Calculated properties

Q: What does PET-MAD-S 1.6 (machine-learned potential) give for cubic perovskite BaMoO3 ((001) in-plane biaxial strain of +1.2%)?
A: The volume is 13.4 Å³ per atom.